ωB97M-V/SMD//B3LYP-D4 predicts that the solution-phase reaction HF + SiF3(CH2NH2) → CH3(NH2) + SiF4 (solvent: water) (1 M in pure H2O, no dissociation, no explicit solvent waters) (remark: checked against only a few measurements; the continuum hydrates HF too weakly) has a reaction free energy at 25 °C of -116.0 kJ mol⁻¹ and a change in electronic energy on reaction of -115.4 kJ mol⁻¹.
DLPNO-CCSD(T)/CBS//B3LYP-D4 plus ωB97M-V/SMD solvation predicts that H3PO4 + Ge(OH)2(OGeH3)2 = P(O)(OH)2(OGe(OH)2(OGeH3)) + GeH3(OH) (aqueous, forward reaction) (1 M in pure H2O, no dissociation, no explicit solvent waters) (remark: checked against only a few measurements) has a reaction free energy at 25 °C of 0.3 kJ mol⁻¹.
LC-ωPBE-D3(BJ)/SMD//B3LYP-D4 predicts that the aqueous reaction HOCl + H16OSi10 (SMILES O[SiH]1[SiH]2[SiH2][SiH]3[SiH2][SiH]([SiH2]2)[SiH2][SiH]1[SiH2]3) → HCl + H16O2Si10 (SMILES O[SiH]1O[SiH]2[SiH2][SiH]3[SiH2][SiH]([SiH2]2)[SiH2][SiH]1[SiH2]3) (undissociated molecules at 1 mol/L in pure water, no explicit solvent) (remark: checked against only a few measurements) has a reaction free energy at 25 °C of -406.7 kJ mol⁻¹.
ωB97M-V/SMD//B3LYP-D4 gives the solution-phase reaction CH3C(O)OOH + GeH2F(SiH3) → CH3COOH + GeH2F(OSiH3) (solvent: water) (1 M in pure H2O, no dissociation, no explicit solvent waters) (remark: checked against only a few measurements) a reaction free energy at 25 °C of -450.1 kJ mol⁻¹ and a change in electronic energy on reaction of -456.9 kJ mol⁻¹.
DLPNO-CCSD(T)/CBS//B3LYP-D4 plus ωB97M-V/SMD solvation gives the forward reaction of the aqueous equilibrium Si(OH)3(N(CH3)(SiH3)) + HF ⇌ SiH3(NHCH3) + SiF(OH)3 (1 M in pure H2O, no dissociation, no explicit solvent waters) (remark: checked against only a few measurements; the continuum hydrates HF too weakly) a reaction free energy at 25 °C of -78.4 kJ mol⁻¹.
r2SCAN-D4/SMD//B3LYP-D4 gives the solution-phase reaction Si(OH)2(CH3)2 + H2O → CH4 + Si(OH)3(CH3) (solvent: water) (1 M in pure H2O, no dissociation, no explicit solvent waters) (remark: checked against only a few measurements) a reaction free energy at 25 °C of -109.5 kJ mol⁻¹.
ωB97M-V/SMD//B3LYP-D4 predicts that CH3COOH + Si(OH)2(CH3)(OSiH3) = Si(OH)2(CH3)(OC(O)(CH3)) + SiH3(OH) (aqueous, forward reaction) (1 M in pure H2O, no dissociation, no explicit solvent waters) (remark: checked against only a few measurements) has a reaction free energy at 25 °C of 22.1 kJ mol⁻¹ and a change in electronic energy on reaction of 22.6 kJ mol⁻¹.
DLPNO-CCSD(T)/CBS//B3LYP-D4 plus ωB97M-V/SMD solvation gives the solution-phase reaction NH2OH + Ge(OH)3(SiH3) → Ge(OH)3(ONH2) + SiH4 (solvent: water) (1 M in pure H2O, no dissociation, no explicit solvent waters) (remark: checked against only a few measurements) a reaction free energy at 25 °C of -15.4 kJ mol⁻¹.
LC-ωPBE-D3(BJ)/SMD//B3LYP-D4 predicts that the solution-phase reaction CH3C(O)OOH + Si(OH)3(PH2) → CH3COOH + Si(OH)3(OPH2) (solvent: water) (1 M in pure H2O, no dissociation, no explicit solvent waters) (remark: checked against only a few measurements) has a reaction free energy at 25 °C of -401.5 kJ mol⁻¹.
PBE0-D3(BJ)/SMD//B3LYP-D4 predicts that the solution-phase reaction H2O2 + Al(OH)2(NH2)(H2O) → Al(OH)2(ONH2)(H2O) + H2O (solvent: water) (1 M in pure H2O, no dissociation, no explicit solvent waters) (remark: checked against only a few measurements) has a reaction free energy at 25 °C of -93.1 kJ mol⁻¹.
ωB97M-V/SMD//B3LYP-D4 gives the aqueous reaction NH2OH + H16Si10 (SMILES [SiH2]1[SiH]2[SiH2][SiH]3[SiH2][SiH]1[SiH2][SiH]([SiH2]2)[SiH2]3) → H19NOSi10 (SMILES NO[SiH2][SiH]1[SiH2][SiH]2[SiH2][SiH2][SiH2][SiH]([SiH2]1)[SiH2]2) (1 M in pure H2O, no dissociation, no explicit solvent waters) (remark: checked against only a few measurements) a reaction free energy at 25 °C of -22.8 kJ mol⁻¹ and a change in electronic energy on reaction of -56.8 kJ mol⁻¹.
ωB97M-V/SMD//B3LYP-D4 predicts that the solution-phase reaction H3PO4 + Si(SiH3)3(NHSiH3) → SiH3(NH2) + Si(SiH3)3(OP(O)(OH)2) with water as the solvent (1 M in pure H2O, no dissociation, no explicit solvent waters) (remark: checked against only a few measurements) has a reaction free energy at 25 °C of -26.6 kJ mol⁻¹ and a change in electronic energy on reaction of -31.1 kJ mol⁻¹.
DLPNO-CCSD(T)/CBS//B3LYP-D4 plus ωB97M-V/SMD solvation predicts that the solution-phase reaction SiF3(NHCH3) + H2O → CH3(NH2) + SiF3(OH) (solvent: water) (1 M in pure H2O, no dissociation, no explicit solvent waters) (remark: checked against only a few measurements) has a reaction free energy at 25 °C of -40.1 kJ mol⁻¹.
PBE0-D3(BJ)/SMD//B3LYP-D4 gives the reaction of Al(NH2)2(NH3)(NHAl(NH2)2(NH3)) with H2O2 in water to yield Al(NH2)2(NH3)(OOH) and Al(NH2)3(NH3) (1 M in pure H2O, no dissociation, no explicit solvent waters) (remark: checked against only a few measurements) a reaction free energy at 25 °C of -35.7 kJ mol⁻¹.
DLPNO-CCSD(T)/CBS//B3LYP-D4 plus ωB97M-V/SMD solvation predicts that the aqueous reaction B(NH2)2(NHB(NH2)2) + H3PO4 → B(NH2)3 + P(O)(OH)2(OB(NH2)2) (1 M in pure H2O, no dissociation, no explicit solvent waters) (remark: checked against only a few measurements) has a reaction free energy at 25 °C of -46.3 kJ mol⁻¹.
ωB97M-V/SMD//B3LYP-D4 gives the aqueous reaction H15FSi10 (SMILES F[Si]12[SiH2][SiH]3[SiH2][SiH]([SiH2][SiH]([SiH2]3)[SiH2]1)[SiH2]2) + NH2OH → H18FNOSi10 (SMILES NO[Si]1(F)[SiH2][SiH]2[SiH2][SiH]([SiH3])[SiH2][SiH]([SiH2]2)[SiH2]1) (1 M in pure H2O, no dissociation, no explicit solvent waters) (remark: checked against only a few measurements) a reaction free energy at 25 °C of -55.5 kJ mol⁻¹ and a change in electronic energy on reaction of -93.5 kJ mol⁻¹.